Simulation summary

Crystal, Symmetry, Functional, Surface energy per unit area [J/m²]
Ta2TiCN2 (10-11) surface, P63/mmc, r²SCAN, 2.64